First-principles data

Crystal, Symmetry, System, Method, Result
carbon (C), "Fd-3m, No. 227", "substitutional S adjacent to substitutional Be, q = -1, S = 1/2, approximate Cs symmetry", DD-PBE0 on HSE06 geometries, net spin on all the Be atoms 0.01 electrons; net spin on all the C atoms 0.73 electrons; net spin on all the S atoms 0.27 electrons
4H-SiC, P63mc, "Be on Si's site next to N on C's site, 4H polytype, charge 0, spin 1/2, on the hexagonal site of C and the hexagonal site of Si, about Cs symmetry", PBEsol on HSE06 geometries, net spin on all the Be atoms 0.06 electrons; net spin on all the C atoms 0.86 electrons; net spin on all the N atoms 0.01 electrons; net spin on all the Si atoms 0.08 electrons